First-principles data

Within r²SCAN, an In atom (neighbours O at 2.05, 2.18, 2.18, 2.18 and 2.41 Å; nearest metal Zn at 3.18 Å; 6.72 Å from the defect) at an O vacancy holding one H (charge 0; as H on metal; the missing O was bonded to 3 In; nearest metals In at 2.1 Å, In at 2.1 Å, In at 2.2 Å, In at 3.1 Å and Zn at 3.5 Å) in amorphous indium-zinc oxide (5:1 In:Zn) (remark: a learned potential made the glass; the structure isn't a minimum in HSE06; it may ionize in a larger cell; this form is never the stable one in HSE06) is found to have a s-orbital spin population in the atom's PAW sphere of 0.005 electrons, a n_p↑ − n_p↓ within the atomic PAW sphere of 0.002 electrons and a d-projected spin population within the atomic PAW sphere of 0.001 electrons. a single Ag adatom at an A step (with a square microfacet) of Au(111) was studied in r²SCAN+rVV10 (remark: this method missed its lab check on barriers), where its E_a for hopping on the upper terrace equals 0.106 eV, its E_d for hopping along the lower side of the step edge equals 0.378 eV, its step-descent barrier by hopping, from the upper step edge equals 0.330 eV, its ΔE_ES for the hopping mechanism, E_TS(descent) − E_TS(terrace) equals 0.197 eV, its push-out barrier for step descent, from the upper edge equals 0.265 eV and its ΔE_ES for the exchange mechanism, E_TS(descent) − E_TS(terrace) equals 0.133 eV.